First-principles data

Compound & Case & Functional & Remark & Result \\
\hline
O interstitial in an amorphous In-Zn mixed oxide (In:Zn = 5:1 by moles of metal) & charge -2, as an oxide ion, with O bonded to Zn at 1.98 Å, Zn at 2.14 Å, In at 2.18 Å, In at 2.21 Å & r2SCAN meta-GGA & a learned potential made the glass & highest harmonic LVM wavenumber of the defect in a rigid host 463 1/cm; Bader effective charge of that O -1.30 e \\
N on O's site in amorphous Ga-Zn oxide (Ga:Zn = 1:2) & charge -1, as a nitride ion, with N bonded to Ga at 1.83 Å, Zn at 1.92 Å, Zn at 1.96 Å, Zn at 1.99 Å & r2SCAN meta-GGA & a learned potential made the glass & highest harmonic LVM wavenumber of the defect in a rigid host 757 1/cm; Bader effective charge of that N -1.56 e \\